Q: What does PBEsol on HSE06 geometries give for Co incorporated on the Hf sublattice in monoclinic HfO₂ (P2₁/c, No. 14) (charge +2, spin 3/2, about C1 symmetry, nucleus: Co with 6 O at 1.84 to 1.97 Å, part of the defect and with the most spin) (remark: a lower, rearranged state exists; the ground state is unsure; another electronic state than HSE06's)?
A: The Voronoi atomic spin population ρ is 1.108 electrons.

Task: estimate the r²SCAN+rVV10 result for a free-standing (001) film of 2 cation layers cut from polar orthorhombic (Pca21) Hf0.5Zr0.5O2 (polar axis c, Hf and Zr in alternate planes, with 2 × (O replaced by 2 F) on each face per 26 Å² cell, faces named by its polarization as cut) (remark: not checked against measurements; the film left that phase as it relaxed, and what it became depends on the search).
Answer: ⟨q_Bader⟩ of cations in cation layer 1 (numbered from the surface that P points to) 2.77 e and ⟨q_Bader⟩ of cations in cation layer 2 (numbered from the surface that P points to) 2.77 e

Q: What does rev-vdW-DF2 give for an antiparallel bilayer of SnSe2 on HfSe2 in AbC CbA stacking (stacking written from the bottom layer up, anion sites capitalized, lattice mismatch fully accommodated by strain) (remark: not checked against measurements; sensitive to the choice of valence shells)?
A: The energy difference relative to the AbC AcB stacking configuration is 77.24 meV per unit cell and the vertical distance between the nearest atomic planes of adjacent layers is 3.655 Å.

Q: What does transition-state theory on HSE06-D3(BJ)//r²SCAN+rVV10 give for the etch step (*O)2GeF2 + HCl(g) → (*O)GeClF2 + *OH (HCl breaking the Ge-O back bond; once the site has reacted with 1 HF; Ge in place of the reacting Si atom) on α-cristobalite SiO2(101) with 4.9 single silanols per nm² (1.63 nm² cell) (remark: r2SCAN+rVV10 missed its lab check on barriers)?
A: The log10 of the rate of passage through the TS in s⁻¹ per free site from the gas-phase reactant at 1 Torr and 25 °C is -9.2, the log10 of the rate of passage through the TS in s⁻¹ per free site from the gas-phase reactant at 1 Torr and 250 °C is -4.3, the log10 of the rate of passage through the TS in s⁻¹ per free site from the gas-phase reactant at 1 Torr and 600 °C is -1.5, the log₁₀ of the surface reaction rate constant k (s⁻¹) from the adsorbed state at 25 °C is -5.5, the log₁₀ of the surface reaction rate constant k (s⁻¹) from the adsorbed state at 250 °C is 2.1 and the log₁₀ of the surface reaction rate constant k (s⁻¹) from the adsorbed state at 600 °C is 6.1.

Task: estimate the RPBE//r²SCAN+rVV10 result for the reaction OH* + N2H4 → NHNH2* + H2O (surface group's replacement) on amorphous InGaZnO₄ surface with 6.9 OH groups per square nanometer (in-plane supercell area of 1.16 nm²) (remark: not checked against measurements; one patch of a glass that a learned potential made).
Answer: energy change on reactant adsorption (adsorbed minus separated) -0.18 eV, reaction energy after byproduct desorption, relative to the separated reactants 0.17 eV, ΔE (separated reactants → adsorbed products, before desorption) -0.09 eV and ΔE for desorption of the volatile product 0.26 eV

Task: estimate the rev-vdW-DF2//r²SCAN+rVV10 result for the ligand transfer F* + AlCl(CH3)2 → CH3* + AlFCl(CH3), which hands CH3 to a top Zn atom (originally bonded to 4 F and 1 O) on (101̄0) surface of fluorinated wurtzite-type ZnO, 11.9 F atoms/nm² (surface area of 1.34 nm² per cell) (remark: r2SCAN+rVV10 missed its lab check on barriers; a higher saddle may lie on the way; a lower path may exist; the surface is metastable, as it has a lower form).
Answer: activation energy E_a, referenced to the adsorbed state 0.99 eV, transition-state energy relative to the separated reactants -0.70 eV, E_a,rev (from the adsorbed products) 1.31 eV and effective activation energy E_a,eff (largest uphill climb from any state to a later one, desorption included) 1.58 eV

Task: estimate the ωB97M-V//ωB97X-D3(BJ) result for the gas-phase ion-pair formation e⁻ + Al(OiPr) → Al⁺ + OiPr⁻ + e⁻ (remark: not checked against measurements).
Answer: thermodynamic threshold energy at 0 K 9.08 eV

Task: estimate the B3LYP-D4/C-PCM result for the second intermediate in the aqueous cleavage of the Ge-Ge bond of Ge(OH)3-GeH3 (a cluster model of germanium) by water (3 further explicit waters, in pure water, associative path; at this point: with the bond broken and a new group on the center).
Answer: internuclear distance of the scissile Ge–Ge bond to the leaving group 4.201 Å

Q: What does r²SCAN+SOC + Boltzmann transport with a constant mean free path give for CrSi2-type Sn₂Hf (r2SCAN lattice parameters and atomic positions) (remark: not checked against measurements)?
A: The relative resistivity change in a transverse magnetic field (orbital effect, averaged over three axes, B times mean free path of 100 T nm) is 1.1 %, the relative resistivity change in a transverse magnetic field (orbital effect, averaged over three axes, B times mean free path of 1000 T nm) is 43 %, the longitudinal orbital magnetoresistance Δρ/ρ at Bℓ = 100 T nm, averaged over three axes is 0.74 % and the longitudinal orbital magnetoresistance Δρ/ρ at Bℓ = 1000 T nm, averaged over three axes is 20 %.

Task: estimate the rev-vdW-DF2 result for solid Ti(C4H9Se)2(C5H5)2 (C4H9Se has SMILES CC(C)(C)[Se-]) (ordered representation of a disordered molecular crystal, in space group C2/c, primitive cell containing 2 formula units).
Answer: density 1.622 g/cm³, unique-axis length 9.329 Å and lowest zone-center optical phonon frequency 4 cm^-1

Task: estimate the rev-vdW-DF2 in Quantum ESPRESSO on VASP's geometries result for a parallel bilayer of GaS on H-MoTe2 midway between AbA BccB and AbA CaaC stacking (sites lettered from the bottom, anions in capitals, strained to a common lattice) (remark: not checked against measurements; sensitive to the choice of valence shells).
Answer: energy relative to AbA BccB stacking 19.90 meV per unit cell

Task: estimate the r²SCAN+rVV10 result for a C atom (in C5H5; bonded to H and 2 C; one of 3 alike) of the adsorbed product of the step RuCp2 → Ru(C5H5)* + C5H5* on bare TiN(100) surface (adsorbed at an areal density of 0.86/nm²) (remark: the product may have lower forms).
Answer: bonded C–H distance 1.08 Å, r(C-C) 1.41 Å and height above the topmost non-hydrogen atom of the adsorbate-free surface 2.6 Å

Task: estimate the DD-PBE0 on HSE06 geometries result for a N vacancy in sinoite (Si₂N₂O) (charge -2, spin 1/2, about C1 symmetry, nucleus: Si with 1 O at 1.64 Å and 3 N at 1.68 to 1.75 Å, 3.24 Å from the atom with the most spin) (remark: the isotropic part lacks core polarization).
Answer: isotropic HFCC of ²⁹Si -59.2 MHz and axial spin-dipolar term b of the ²⁹Si A-tensor (A∥ = a_iso + 2b) -2.91 MHz

Task: estimate the r²SCAN-D4/SMD//B3LYP-D4 with no outer waters result for the binding of Cl⁻ to [CoCl₃(H₂O)₃] in water to give [CoCl₄(H₂O)₂]⁻ and H₂O (remark: the same calculation in ωB97M-V/SMD missed its lab check; the method's mean absolute error on like measurements is 8.8 log units; a closed shell was kept, though an open one is lower; a structure keeps a stray imaginary mode).
Answer: log₁₀ K_bind (25 °C) 4.9

Q: What does r²SCAN+rVV10 give for V_S defect in a suspended 1T-HfS₂ monolayer (remark: a shallow level, mostly set by the cell's size; depends on the cell's size; such values missed their lab check)?
A: The (+2/+1) defect level above the top of the valence band is 1.03 eV, the (+2/+1) defect level below the bottom of the conduction band is 0.60 eV, the ε(+2/+1) vs. vacuum is -5.68 eV, the (+1/0) defect level above the top of the valence band is 1.39 eV, the (+1/0) defect level below the bottom of the conduction band is 0.23 eV and the ε(+1/0) vs. vacuum is -5.31 eV.

Task: estimate the r²SCAN on r²SCAN+rVV10 geometries result for a free-standing wurtzite (P6_3mc) GaN(0001) slab with 3 cation layers (bare, faces named by its polarization as cut) (remark: not checked against measurements; the film left that phase as it relaxed, and what it became depends on the search).
Answer: surface excess energy per unit area relative to the parent crystal, averaged over both sides 1.924 J m-2, E − E_bulk(wurtzite, P63mc) 703.1 meV per cation and difference in vacuum energy level, positively poled face minus negatively poled face 0.00 eV

Q: What does RPBE on rescaled r²SCAN geometries give for a self-supporting film (orientation (001), thickness 1.7 nm) of TiSi₂ (Fddd, No. 70) (slab of 8 atomic planes plus an ordered array of 5.1 fluorine adatoms per nm² on the upper face, indexed with a shortest and c longest) (remark: this method missed its lab check on elements' work functions)?
A: The WF (avg. of top and bottom faces) is 4.57 eV.

Task: estimate the RPBE on r²SCAN+rVV10 geometries result for a shorted capacitor of polar (Pca21) ZrO2 (001) between Re(0001) electrodes (8 cation planes thick, hcp Re strained to fit the film, abrupt single-domain model, polarization counted from cubic fluorite) (remark: the same calculation in HSE06 missed its lab check; the electrode is strained by up to 6.0%).
Answer: electron injection barrier at the electrode from which the polarization points away 1.33 eV, n-type SBH (polarization into the interface) 1.88 eV, Φ_p (P pointing away from the interface) 2.64 eV and hole barrier height for polarization directed toward the interface 2.09 eV

Task: estimate the ωB97M-V/SMD//B3LYP-D4 result for the aqueous cleavage of the Si-N bond of Si(OH)3-NHSiH3 (a cluster model of silicon nitride) by HF2⁻ with NH4⁺ (3 further explicit waters, etchant at 1 mol/L, its parts already together, associative path) (remark: this method missed its lab check; in ωB97M-V/SMD it lies below a neighboring minimum, so is no barrier from that side).
Answer: ΔG‡ for Si-N bond cleavage via TS3 measured from the separated reactants at 25 °C -4.7 kJ/mol

Q: What does DLPNO-CCSD(T)/CBS//B3LYP-D4 plus ωB97M-V/SMD solvation give for Si–C bond cleavage in Si(OH)₃-CH₂SiH₃ (SiC or SiCO cluster model) via acid hydrolysis with H₃O⁺ in water (dissociative mechanism, 3 additional explicit waters, etchant concentration 1 mol/L) (remark: this method missed its lab check; in ωB97M-V/SMD it lies below a neighboring minimum, so is no barrier from that side; probably too high, as the hydronium must stay beside the bond)?
A: The ΔG‡ for H transfer via TS3 measured from the separated reactants at 25 °C is 139.1 kJ/mol.

Task: estimate the HSE06 on r²SCAN geometries result for a single Cu interstitial in amorphous sp² BN (charge q = -1, E_F − E_VBM = E_g/2, mean of the per-cell minimum-energy sites) (remark: not checked against measurements; the glass is a bond-switching model; the glass settled further in some cells).
Answer: E_sol vs. isolated Cu atom -1.49 eV

Task: estimate the r²SCAN-D4//ωB97X-D3(BJ) result for gaseous RhCl2Br⁺ (quartet, cation of: bromodichlororhodium) (remark: a ground state's spin is unsure).
Answer: electronic energy of the doublet relative to the quartet 0.34 eV

Task: estimate the ωB97X-D3(BJ) result for the gas-phase protolysis Pt(acac)2 + HCl → Pt(acac)Cl + Hacac (Hacac: acetylacetone (enol), acac: acetylacetonate).
Answer: new Pt–Cl bond length in the first product 2.22 Å, BO_Mayer(Pt–Cl) of the new bond in product 1 0.96, Hirshfeld partial charge on the Pt atom of the first product 0.23 e, length of the newly formed H–O bond in the second product 1.01 Å and MBO of the newly formed H–O bond in product 2 0.86

Q: What does r²SCAN+rVV10 give for a surface O atom (bonded to 3 Mo, and to Al of the adsorbate; 0.2 Å above the adsorbate-free surface's top heavy atom; one of 2 alike) beside reacted AlCl3 (split into AlCl2 (on O) and Cl (on Mo)) on Mo(110)-(2×1) with 0.5 ML of O in threefold hollow sites (adsorbed at an areal density of 0.89/nm²) (remark: other products may be lower)?
A: The shortest O-Mo bond distance is 2.10 Å, the longest O–Mo bond length is 2.20 Å and the substrate–adsorbate bond distance d(O–Al) is 1.81 Å.